Computed values

formula	system	theory	remark	result
oxidation of the Si-Si linkage in Si(SiH3)2F-SiH3 (a molecular model of silicon) in aqueous media with H2SO5 as the oxidant	stepwise oxidation mechanism, with 3 additional explicit waters, etchant as a preformed complex at 1 M	r²SCAN-D4/SMD//B3LYP-D4	this method missed its lab check; the change with temperature is unreliable	log10 of the pseudo-first-order Eyring rate constant per bond in s⁻¹ at 80 °C and 1 mol/L preassociated etchant -1.3; log10 of the pseudo-first-order Eyring rate constant per bond in s⁻¹ at 130 °C and 1 mol/L preassociated etchant -0.8
aqueous cleavage of the Si-N bond of Si(SiH3)2(NH2)-NHSiH3 (a cluster model of silicon-rich nitride) by water (helped by H3PO4)	explicit solvation by 3 further H2O, 1 mol dm⁻³ etchant, by an associative mechanism	LC-ωPBE-D3(BJ)/SMD//B3LYP-D4	this method missed its lab check; the change with temperature is unreliable; probably overstates the barrier, as another protonated group would leave first; ωB97M-V's Si-N barriers are far below those from measured etch rates	lg(k/s⁻¹) per bond from Eyring theory at 80 °C and c(etchant) = 1 mol/L 6.7; lg(k/s⁻¹) per bond from Eyring theory at 160 °C and c(etchant) = 1 mol/L 7.7
wet chemical oxidation of the Si-Si bond in silicon (cluster model SiH2(SiH3)-SiH3) by aqueous HO2⁻	6 extra explicit H2O, [etchant] = 1 M, multistep oxidation pathway	PBE0-D3(BJ)/SMD//B3LYP-D4	this method missed its lab check; the change with temperature is unreliable	lg(k/s⁻¹) per bond from Eyring theory at 80 °C and c(etchant) = 1 mol/L 3.6